DFT results

[HSEsol] Y2Co5As2 (P4/mmm), on the lattice of Y2Co5P2: calculated band gap = 0.00 eV